Computed values

monoclinic HfO2 (P21/c), Ca on Hf's site next to W on Hf's site, charge +1, spin 1/2, about C1 symmetry, nucleus: Hf with 7 O at 2.05 to 2.26 Å, 3.78 Å from the atom with the most spin; HSE06 (remark: this charge is never the stable one; the isotropic part lacks core polarization); ¹⁷⁷Hf A-tensor eigenvalue of smallest magnitude -2.99 MHz; ¹⁷⁷Hf principal hyperfine coupling constant (middle by magnitude) -3.11 MHz; ¹⁷⁷Hf HFC principal value Aii (greatest in magnitude) -3.20 MHz
alpha-Al2O3, H interstitial paired with substitutional Hf on the Al site, charge +1, spin 1/2, about C1 symmetry, nucleus: Hf with 1 H at 1.92 Å and 6 O at 1.99 to 2.11 Å, part of the defect, 1.92 Å from the atom with the most spin; HSE06 (remark: this charge is never the stable one; the isotropic part lacks core polarization); ¹⁷⁷Hf A-tensor eigenvalue of smallest magnitude 36.8 MHz; ¹⁷⁷Hf principal hyperfine coupling constant (middle by magnitude) 37.8 MHz; ¹⁷⁷Hf HFC principal value Aii (greatest in magnitude) 84.1 MHz
HfZrO4 (Pc), Si on Hf's site next to Si on Hf's site, polar orthorhombic phase, Hf and Zr in alternate (001) planes, charge -1, spin 1/2, about C1 symmetry, nucleus: Hf with 7 O at 2.01 to 2.27 Å, 3.42 Å from the atom with the most spin; HSE06 (remark: hardly checked against measurements for such a metal; this charge is never the stable one; the isotropic part lacks core polarization); ¹⁷⁷Hf A-tensor eigenvalue of smallest magnitude -5.16 MHz; ¹⁷⁷Hf principal hyperfine coupling constant (middle by magnitude) -11.2 MHz; ¹⁷⁷Hf HFC principal value Aii (greatest in magnitude) -12.4 MHz
monoclinic Ga2O3, Ga vacancy paired with substitutional Hf on the Ga site, charge 0, spin 1, on the Ga site with 4 O at a mean 1.84 Å and the Ga site with 4 O at a mean 1.84 Å, about C2h symmetry, nucleus: Hf with 6 O at 2.06 Å, part of the defect, 3.68 Å from the atom with the most spin; HSE06 (remark: the isotropic part lacks core polarization); ¹⁷⁷Hf A-tensor eigenvalue of smallest magnitude -0.34 MHz; ¹⁷⁷Hf principal hyperfine coupling constant (middle by magnitude) -0.51 MHz; ¹⁷⁷Hf HFC principal value Aii (greatest in magnitude) -0.54 MHz